According to GGA-PBEsol, cubic Ni2AgSn (space group Fm-3m, No. 225) (-1.5% [111] uniaxial strain) has a length of lattice vector a of 6.075 Å, a ρ of 10.20 g/cm^3, a mean nearest-neighbour distance of 2.593 Å, a d_min(Sn–first shell) of 2.589 Å, a longest center-to-vertex distance in the Sn coordination polyhedron of 2.644 Å and a mean ε_trans of 0.420 %.
According to PBE+U, rhombohedral Mn8AgO13 (space group R-3, No. 148) has a length of lattice vector a of 7.821 Å and a unit-cell parameter c of 14.29 Å.
According to r²SCAN, monoclinic ordered In0.75Al0.25N (space group Pc, No. 7) has a length of lattice vector a of 5.553 Å, a lattice parameter b of 6.890 Å, a unit-cell parameter c of 5.915 Å, a ρ of 6.272 g/cm^3, a mean nearest-neighbour distance of 2.018 Å and a ∠(a, c) of the conventional cell of 90.09 °.
According to GGA-PBE, tetragonal Cr2CN (space group P4/mmm, No. 123) has a length of lattice vector a of 2.903 Å, a unit-cell parameter c of 4.111 Å, a ρ of 6.231 g/cm^3 and a mean nearest-neighbour distance of 2.053 Å.